DFT (PBEsol) run on rock-salt CdTe [Fm-3m] finished: density = 7.352 g/cm³, mean distance to the nearest neighbour = 3.004 Å, lattice constant a = 6.008 Å, mean distance from the Cd site to its 6 nearest neighbours = 3.004 Å [measured: CdTe (cubic, F-43m): density 5.85 g/cm³]
DFT (PBE) run on NiCuIn [P3m1] finished: density = 8.904 g/cm³, mean distance to the nearest neighbour = 2.555 Å, lattice constant a = 4.225 Å, lattice constant c = 2.860 Å, mean distance from the Ni site to its 11 nearest neighbours = 2.741 Å
DFT (PBE) run on TaNb3C4 [Pm-3m] finished: density = 9.367 g/cm³, mean distance to the nearest neighbour = 2.241 Å, lattice constant a = 4.481 Å, mean distance from the Nb site to its 6 nearest neighbours = 2.241 Å
DFT (PBEsol) run on TaVSe5 [I4mm] finished: density = 4.109 g/cm³, mean distance to the nearest neighbour = 2.333 Å, lattice constant a = 6.578 Å, lattice constant c = 11.71 Å, mean distance from the Se site to its 2 nearest neighbours = 2.387 Å
DFT (PBE) run on Mg2Pb2Se3Te [P3m1] finished: density = 4.905 g/cm³, mean distance to the nearest neighbour = 2.763 Å, lattice constant a = 4.508 Å, lattice constant c = 15.91 Å, mean distance from the Pb site to its 4 nearest neighbours = 2.998 Å
DFT (PBE) run on OsBC [P-6m2] finished: density = 12.58 g/cm³, mean distance to the nearest neighbour = 1.945 Å, lattice constant a = 2.708 Å, lattice constant c = 4.430 Å, mean distance from the Os site to its 12 nearest neighbours = 2.709 Å
DFT (PBEsol) run on CSiO4 [F-43m] finished: density = 2.153 g/cm³, mean distance to the nearest neighbour = 1.405 Å, lattice constant a = 6.848 Å, mean distance from the C site to its 4 nearest neighbours = 1.367 Å
DFT (r2SCAN) run on InBP2 [P-4m2] finished: density = 4.369 g/cm³, mean distance to the nearest neighbour = 2.181 Å, lattice constant a = 3.581 Å, lattice constant c = 5.561 Å, mean distance from the In site to its 4 nearest neighbours = 2.485 Å
DFT (PBE) run on chromium(II,III) fluoride (Cr2F5) [C2/c], ferromagnetic (110) sheets with alternating magnetization finished: density = 3.487 g/cm³, mean distance to the nearest neighbour = 1.930 Å
DFT (PBE) run on YAgOS [I-4m2] finished: density = 5.540 g/cm³, mean distance to the nearest neighbour = 2.490 Å, lattice constant a = 5.221 Å, lattice constant c = 10.77 Å, mean distance from the Y site to its first shell of neighbours = 2.555 Å
DFT (r2SCAN) run on LaYLu2O6 [P4/mmm] finished: density = 7.532 g/cm³, mean distance to the nearest neighbour = 2.268 Å, lattice constant a = 4.204 Å, lattice constant c = 8.405 Å, mean distance from the Lu site to its 6 nearest neighbours = 2.102 Å
DFT (PBEsol) run on LiRuP [P-62m] finished: density = 6.225 g/cm³, mean distance to the nearest neighbour = 2.372 Å, lattice constant a = 6.291 Å, mean distance from the Li site to its 11 nearest neighbours = 2.619 Å